DFT results

| Formula | Space group | Case | Theory | Remark | Result | lab value |
|---|---|---|---|---|---|---|
| Nb$_4$W$_3$Mo$_2$(10$\bar{1}$0) | P$\bar{3}$m1 | slab thickness = 7.8 Å | r²SCAN+SOC | doubtful: it includes the strain energy of another functional's geometry | surface energy γ 3.22 J m-2 | - |
| InSn$_5$ | - | (010) surface slab, thickness ≈ 14 Å, indexed as {110} in the underlying tetragonal cell | DFT (PBEsol) | - | DOS within ~0.2 eV of E$_F$ 0.494 states/eV per atom | - |
| Cu$_2$ZnCl$_4$(101) | I$\bar{4}$2m | slab thickness = 9.5 Å | PET-OMat-S (machine-learned potential) | - | surface energy γ 0.07 J m-2 | - |
| Sr$_2$PtZn$_3$Ga$_4$ | P$\bar{4}$m2 | neutral point defect Pt$_{\mathrm{Zn}}$ (5-fold site), 30-atom supercell, elemental reference states | BEEF-vdW | doubtful: it includes the strain energy of another functional's geometry | formation energy -1.40 eV | - |
| sudovikovite (PtSe$_2$) | - | - | r²SCAN+rVV10 | - | unit cell dimension a 3.725 Å; unit-cell edge length c 5.318 Å | a = 3.72, c = 5.06 Å (CdI2 type (C6)) |
| MgZnS$_2$ | P3m1 | - | DFT (r2SCAN) | - | unit cell dimension a 3.907 Å; unit-cell edge length c 6.378 Å | - |
| CuZnBi | - | Sn substituting for Bi in a sheet, 1 in 8 | hybrid DFT (HSE06) | doubtful | DOS within ~0.4 eV of E$_F$ 0.218 states/eV per atom | - |
| In2Al3P5 | R3m | (11-20) surface, 6.0 Å film | DFT (r2SCAN) | - | surface energy γ 0.91 J m-2 | - |